{"formula": "junction between PbHfO3 and Sr0.5Ba0.5HfO3 grown on Sr0.5Ba0.5HfO3(001)", "xc": "a dielectric-dependent hybrid + spin-orbit coupling", "remark": "this method failed a lab check: barrier for electrons", "conduction band lineup (Sr0.5Ba0.5HfO3 measured from PbHfO3) [eV]": 1.567}
{"formula": "ErGa2 on ZnO(0001)", "xc": "r2SCAN with HSE06 band edges", "remark": "this method failed its lab check; 4f levels left out", "E_c − E_F at the interface [eV]": -0.52, "E_F − E_v at the interface [eV]": 3.02}